Within one-shot HSE06 on r2SCAN+rVV10 orbitals and geometries, a freestanding ZrO2 membrane with (011) faces and 8 cation layers, derived from the polar oIII polymorph (Pca2_1) (polar axis along c, 3 H2O adsorbed on each surface and 1 H⁺ transferred from the positive to the negative surface per 38 Å² cell) (remark: not checked against measurements; rough, as the bare film leaves this phase) is found to have an energy change from the bare film (per cell, taking up H2O, negative if favorable) of -5.846 eV. Within HSE06 on r2SCAN+rVV10 geometries, a freestanding HfO2 membrane with (011) faces and 8 cation layers, derived from the polar oIII polymorph (Pca2_1) (polar c axis, F⁻ adsorption on the positive face and F-for-O substitution on the negative face, 1 of each per 37 Å² surface cell) (remark: not checked against measurements; rough, as the bare film leaves this phase) is found to have an energy change from the bare film (per pair of charges put on the faces, taking up HF and giving off H2O, negative if favorable) of -1.889 eV. a freestanding Hf0.5Zr0.5O2 membrane with (001) faces and 6 cation layers, derived from the polar oIII polymorph (Pca2_1) ([001] polar axis, Hf and Zr on alternating atomic planes, coverage per 26 Å² of 1 NH2⁻ (positive face) and 1 H⁺ (negative face)) was studied in r2SCAN on r2SCAN+rVV10 geometries (remark: not checked against measurements; rough, as the bare film leaves this phase), where its energy change from the bare film (per pair of charges put on the faces, taking up NH3, negative if favorable) equals -0.447 eV.